We ran r2SCAN meta-GGA on the Au₂Ca₃Sr₄ (010) surface in C2/m, No. 12 (8.3 Å thick film) and found that its mean distance to the nearest neighbour is 3.132 Å, its distance between the film's outermost nuclei is 6.895 Å and its shortest distance between two atoms is 2.908 Å.